Calculated properties

gaseous Zn(vinyl)2 (name: divinylzinc) was studied in binary-encounter-Bethe (BEB) theory on G0W0 levels//ωB97X-D3(BJ) (remark: this method missed its lab check), where its peak total electron-impact ionization cross section equals 13.4 Å².

Within binary-encounter-Bethe (BEB) theory on G0W0 levels//ωB97X-D3(BJ), gaseous Al(nBu)Cl2 (name: butyldichloroaluminium) (remark: this method missed its lab check) is found to have a peak total electron-impact ionization cross section of 21.1 Å².

gaseous InH(OH) (name: hydrido(hydroxo)indium) was studied in binary-encounter-Bethe (BEB) theory on G0W0 levels//ωB97X-D3(BJ) (remark: this method missed its lab check), where its peak total electron-impact ionization cross section equals 7.12 Å².

gaseous SI (name: sulfur monoiodide) was studied in binary-encounter-Bethe (BEB) theory on Hartree-Fock orbitals with an ωB97M-V threshold (remark: this method missed its lab check), where its peak total electron-impact ionization cross section equals 8.65 Å².